lithium copper zirconium sulfide LiCuZrS<sub>3</sub> (space group Cm, #8) / r2SCAN+rVV10 / static dielectric constant 21.2